HSE06 run on Er-doped tetragonal (P42/nmc) HfO2 with Er on 6.25% of cation sites and compensating vacancies on 1.56% of O sites, stress-free, one quasi-random Hf30Er2O63 cell (remark: not checked against measurements; the tetragonal cell is distorted, and is tetragonal only on average; 4f levels left out) finished: calculated E_gap (counting any defect levels) = 6.05 eV
LDA run on layered hexagonal (held flat) AlN with Zr on 12.5% of the cation sites and compensating vacancies on 4.17% of the cation sites, stress-free, one quasi-random Al40Zr6N48 cell (remark: the same calculation in HSE06 missed its lab check) finished: calculated E_gap (counting any defect levels) = 2.15 eV
r2SCAN+rVV10 run on tin-doped monoclinic ZrO2, S.G. P21/c, 6.25% cation-site doping, 1.56% of O sites vacant and uncompensated, stress-free, one quasi-random Zr30Sn2O63 cell (remark: not checked against measurements) finished: calculated E_gap (counting any defect levels) = 2.70 eV
PBEsol run on tetragonal (P42/nmc) ZrO2 with Nd on 12.5% of the cation sites and compensating vacancies on 3.12% of the O sites, stress-free, one quasi-random Zr28Nd4O62 cell (remark: not checked against measurements; 4f levels left out) finished: calculated E_gap (counting any defect levels) = 3.84 eV